Calculated properties

OFR2 predicts that GaIn4 (P-1) has a calculated bandgap energy of 0.00 eV. DFT (PBEsol) gives an AgRbH2Br4(010) slab (I222) (8.1 Å thick film) an electron affinity χ of 2.77 eV.